Simulation summary

With PBEsol on r²SCAN geometries, we obtain for Be diffusion by exchange with a vacancy in molybdenum mononitride [Pnma] (on the Mo site, paired with a V_Mo, axes b < c < a) (remark: not checked against measurements; the perfect host can distort, which makes this less sure; a structure wasn't relaxed in its final electronic state; activation energies built on it missed their lab check) a migration energy along [010] of 3.26 eV, an upper bound on the migration barrier for three-dimensional diffusion of 3.51 eV and an E_saddle,max (solute hops) − E_min (solute–vacancy pair) of 3.26 eV.

With RPBE, we obtain for diffusion of the pair of substitutional P and a vacancy on Al sites along the coincidence interface of Al3Sc(111) with Ti-terminated TiN(111) (1:4 coincidence cell, rotation angle 0°, TiN strained by -3.4% and -3.4%) (remark: the same calculation in r2SCAN missed its lab check; an idealized interface) a migration energy along [10-1] of 1.37 eV, a migration energy along [-12-1] of 1.37 eV, a migration barrier along the easiest direction, referenced to bulk of 0.29 eV and a migration barrier in the easiest direction minus the bulk's, plus the segregation energy of -0.22 eV.

With optB86b-vdW on r²SCAN geometries, we obtain for Ca diffusion by exchange with a vacancy in AlNTi2 [P6_3/mmc] (substituting for Al, as a complex with a vacant Al site) (remark: not checked against measurements; activation energies built on it missed their lab check) an activation energy for migration within the (001) plane of 0.71 eV and an E_saddle,max (solute hops) − E_min (solute–vacancy pair) of 0.71 eV.

Calculations on Ru diffusion by exchange with a vacancy in titanium monosilicide [Pnma] (on the Ti site, paired with a V_Ti, axes b < c < a) with RPBE on r²SCAN geometries (remark: not checked against measurements; activation energies built on it missed their lab check) yield a migration energy along [010] of 3.06 eV, an upper bound on the migration barrier for three-dimensional diffusion of 3.48 eV and an E_saddle,max (solute hops) − E_min (solute–vacancy pair) of 2.47 eV.

Calculations on Be hopping between interstitial positions in titanium [P6_3/mmc] with RPBE on r²SCAN geometries (remark: not checked against measurements; activation energies built on it missed their lab check) yield a migration energy along [001] of 0.52 eV and an activation energy for migration in three dimensions of 0.57 eV.

Calculations on Au diffusion by exchange with a vacancy in rhodium aluminide [Pm-3m] (substituting for Rh, as a complex with a vacant Rh site) with PBEsol on r²SCAN geometries (remark: not checked against measurements; an upper bound; activation energies built on it missed their lab check) yield an activation energy for migration in three dimensions of 3.58 eV and an E_saddle,max (solute hops) − E_min (solute–vacancy pair) of 2.50 eV.

Calculations on migration of O vacancies along the (100) twin boundary in the monoclinic phase of HfO2 (defect charge 0) with DFT-HSE06 (remark: the same calculation in r2SCAN missed its lab check) yield a migration energy along [010] of 2.78 eV.

Calculations on diffusion of the interstitial B along the Σ11 (113)[1-10] symmetric tilt grain boundary in L12 Al3Sc with DFT-r2SCAN (remark: not checked against measurements) yield a migration energy along [1-10] of 1.65 eV, a migration energy along [33-2] of 2.48 eV, a migration barrier along the easiest direction, referenced to bulk of -0.08 eV and a migration barrier in the easiest direction minus the bulk's, plus the segregation energy of -1.61 eV.

With RPBE, we obtain for diffusion of the pair of substitutional Si and a vacancy on Al sites along the (101)[010] symmetric tilt grain boundary in θ-CuAl2 (remark: not checked against measurements; a lower structure of the clean boundary exists) a migration energy along [010] of 0.74 eV, a migration energy along [-101] of 0.74 eV, a migration barrier along the easiest direction, referenced to bulk of 0.03 eV and a migration barrier in the easiest direction minus the bulk's, plus the segregation energy of -0.47 eV.

Calculations on diffusion of the pair of substitutional S and a vacancy on Al sites along the Σ5 (310)[001] symmetric tilt grain boundary in CsCl-type IrAl with RPBE (remark: not checked against measurements) yield a migration energy along [001] of 1.64 eV.

With optB86b-vdW on r²SCAN geometries, we obtain for Y diffusion by exchange with a vacancy in nickel monoaluminide [Pm-3m] (substituting for Al, as a complex with a vacant Al site) (remark: not checked against measurements; activation energies built on it missed their lab check) an activation energy for migration in three dimensions of 2.21 eV and an E_saddle,max (solute hops) − E_min (solute–vacancy pair) of 2.21 eV.

Calculations on diffusion of the pair of substitutional Ni and a vacancy on Si sites along the (114)[1-10] symmetric tilt grain boundary in C11b MoSi2 with RPBE (remark: not checked against measurements) yield a migration energy along [1-10] of 1.65 eV, a migration energy along [22-1] of 4.12 eV and a migration barrier along the easiest direction, referenced to bulk of 1.24 eV.

With DFT-PBEsol, we obtain for S migration by the vacancy mechanism in rhombohedral LaAlO3 [R-3c] (path: the lowest for long-range travel, on O's site, paired with a vacancy of O, charge +2) (remark: an unconfirmed saddle; not checked against measurements) a diffusion barrier of 1.23 eV.

Calculations on K migration by the vacancy mechanism in IrSi [Pnma] (on Si's site, paired with a vacancy of Si, axes b < a < c) with RPBE on r²SCAN geometries (remark: not checked against measurements; the whole cell distorts, so it may depend on the cell's size; an upper bound; activation energies built on it missed their lab check) yield a migration energy along [010] of 2.39 eV, an upper bound on the migration barrier for three-dimensional diffusion of 3.01 eV and an E_saddle,max (solute hops) − E_min (solute–vacancy pair) of 1.06 eV.

With PBEsol on r²SCAN geometries, we obtain for Rh migration by the vacancy mechanism in HfC [Fm-3m] (on Hf's site, paired with a vacancy of Hf) (remark: not checked against measurements; a lower path may be missing; activation energies built on it missed their lab check) an activation energy for migration in three dimensions of 4.41 eV and an E_saddle,max (solute hops) − E_min (solute–vacancy pair) of 3.36 eV.

Calculations on Sn diffusion by exchange with a vacancy in titanium mononitride [Fm-3m] (substituting for N, as a complex with a vacant N site) with RPBE on r²SCAN geometries (remark: not checked against measurements; activation energies built on it missed their lab check) yield an activation energy for migration in three dimensions of 2.75 eV and an E_saddle,max (solute hops) − E_min (solute–vacancy pair) of 1.60 eV.

With PBEsol on r²SCAN geometries, we obtain for Sn diffusion by exchange with a vacancy in AlSc [Pm-3m] (begun from Sn on an Sc site and an Sc vacancy, lowest pair configuration with Sn relocated to an Al site) (remark: not checked against measurements; the whole cell distorts, so it may depend on the cell's size; an upper bound; activation energies built on it missed their lab check) an activation energy for migration in three dimensions of 1.61 eV and an E_saddle,max (solute hops) − E_min (solute–vacancy pair) of 1.40 eV.

Calculations on Si hopping between interstitial positions in tungsten [Pm-3n] with RPBE on r²SCAN geometries (remark: not checked against measurements; activation energies built on it missed their lab check) yield an activation energy for migration in three dimensions of 0.23 eV.

Calculations on Va(O)-mediated S(O) diffusion in A-type lanthana (path: the lowest for long-range travel within one plane, charge +2) with DFT-PBEsol (remark: not checked against measurements) yield a diffusion barrier of 1.66 eV, a migration volume (positive if pressure raises the barrier) of 7.7 Å³, a ∂E_m/∂ε_biax in the (001) plane, tensile strain positive of -17 meV/%, a smallest signed change in migration barrier per unit tensile strain over all orientations, uniaxial stress along [100] of -52 meV/% and a highest change in migration barrier per unit tensile strain over all orientations, uniaxial stress along [100] of 35 meV/%.

With RPBE on r²SCAN geometries, we obtain for Cd migration by the interstitial mechanism in TaC [Fm-3m] (remark: not checked against measurements) an activation energy for migration in three dimensions of 3.05 eV, a solution energy at the highest saddle point, relative to bulk Cd of 14.85 eV, a relative energy of the true interstitial configuration, referenced to the most stable configuration with the atom on a host site of 1.49 eV and an interstitial migration energy E_m along a path that never takes a substitutional site of 1.56 eV.

With PBEsol on r²SCAN geometries, we obtain for La diffusion by exchange with a vacancy in dinickel silicide [Pnma] (replacing nickel, paired with a nickel vacancy, b the shortest and c the longest axis) (remark: not checked against measurements; the whole cell distorts, so it may depend on the cell's size; activation energies built on it missed their lab check) a migration energy along [010] of 2.49 eV, an upper bound on the migration barrier for three-dimensional diffusion of 2.49 eV and an E_saddle,max (solute hops) − E_min (solute–vacancy pair) of 2.46 eV.

With DFT-PBEsol, we obtain for diffusion of the pair of substitutional Mo and a vacancy on Si sites along the (131) twin boundary in C54 TiSi2 (with a the shortest axis and c the longest) (remark: not checked against measurements) a migration energy along [10-1] of 1.75 eV, an activation energy for in-plane migration normal to [10-1] of 2.51 eV, a migration barrier along the easiest direction, referenced to bulk of 0.45 eV and a migration barrier in the easiest direction minus the bulk's, plus the segregation energy of -1.28 eV.

Calculations on Ni hopping between interstitial positions in cubic yttria (path: the lowest for long-range travel, charge 0) with DFT-HSE06 (remark: not checked against measurements) yield a diffusion barrier of 1.55 eV, a migration volume (positive if pressure raises the barrier) of -4.5 Å³, a strain derivative of the migration barrier for biaxial strain in the (001) plane (tensile positive), minimum over orientations of 16 meV/%, a strain derivative of the migration barrier for biaxial strain in the (001) plane (tensile positive), maximum over orientations of 65 meV/%, a smallest signed change in migration barrier per unit tensile strain over all orientations, uniaxial stress along [110] of -17 meV/% and a highest change in migration barrier per unit tensile strain over all orientations, uniaxial stress along [110] of 56 meV/%.

With optB86b-vdW on r²SCAN geometries, we obtain for Ir migration by the interstitial mechanism in ZrB2 [P6/mmm] (remark: not checked against measurements) an activation energy for migration within the (001) plane of 3.63 eV, an upper bound on the migration barrier for three-dimensional diffusion of 4.07 eV, a relative energy of the true interstitial configuration, referenced to the most stable configuration with the atom on a host site of 3.39 eV and an interstitial migration energy E_m along a path that never takes a substitutional site of 0.52 eV.

Calculations on Sc diffusion by exchange with a vacancy in niobium mononitride [P-6m2] (substituting for Nb, as a complex with a vacant Nb site) with optB86b-vdW on r²SCAN geometries (remark: not checked against measurements; activation energies built on it missed their lab check) yield an activation energy for migration within the (001) plane of 3.08 eV, an upper bound on the migration barrier for three-dimensional diffusion of 3.45 eV and an E_saddle,max (solute hops) − E_min (solute–vacancy pair) of 1.82 eV.

With DFT-HSE06, we obtain for N migration by the vacancy mechanism in ZrSiO4 [I41/amd] (path: the lowest for long-range travel, on O's site, paired with a vacancy of O, charge -1) (remark: not checked against measurements) a diffusion barrier of 3.88 eV.

Calculations on diffusion of the interstitial B along the Σ7 (321)[-111] symmetric tilt grain boundary in CsCl-type RuAl with DFT-PBEsol (remark: not checked against measurements) yield a migration energy along [-111] of 1.05 eV, a migration energy along [1-45] of 2.64 eV, a migration barrier along the easiest direction, referenced to bulk of -0.32 eV and a migration barrier in the easiest direction minus the bulk's, plus the segregation energy of -1.81 eV.

With PBEsol on r²SCAN geometries, we obtain for Nb diffusion by exchange with a vacancy in osmium [P6_3/mmc] (substituting for Os, as a complex with a vacant Os site) (remark: not checked against measurements) an activation energy for migration within the (001) plane of 3.23 eV, an upper bound on the migration barrier for three-dimensional diffusion of 3.36 eV, an E_saddle,max (solute hops) − E_min (solute–vacancy pair) of 2.07 eV and a solute–vacancy binding energy (positive = attractive) of 0.18 eV.

Calculations on Os migration by the vacancy mechanism in Ni2Al3 [P-3m1] (on Ni's site, paired with a vacancy of Ni) with RPBE on r²SCAN geometries (remark: not checked against measurements; activation energies built on it missed their lab check) yield an activation energy for migration within the (001) plane of 2.80 eV, an upper bound on the migration barrier for three-dimensional diffusion of 2.87 eV and an E_saddle,max (solute hops) − E_min (solute–vacancy pair) of 2.80 eV.

With RPBE on r²SCAN geometries, we obtain for Mn migration by the interstitial mechanism in NiSi2 [Fm-3m] (remark: not checked against measurements) an activation energy for migration in three dimensions of 3.31 eV and a solution energy at the highest saddle point, relative to bulk Mn of 3.52 eV.

With RPBE on r²SCAN geometries, we obtain for Os diffusion by exchange with a vacancy in palladium silicide [P-62m] (substituting for Pd, as a complex with a vacant Pd site) (remark: not checked against measurements; activation energies built on it missed their lab check) a migration energy along [001] of 1.44 eV, an upper bound on the migration barrier for three-dimensional diffusion of 1.76 eV and an E_saddle,max (solute hops) − E_min (solute–vacancy pair) of 1.44 eV.

With optB86b-vdW on r²SCAN geometries, we obtain for Ir migration by the interstitial mechanism in Ta4N3 [I4/mmm] (vacancy-ordered rock-salt structure) (remark: not checked against measurements) an activation energy for migration within the (001) plane of 3.33 eV, an upper bound on the migration barrier for three-dimensional diffusion of 5.05 eV and a solution energy at the highest saddle point, relative to bulk Ir of 8.39 eV.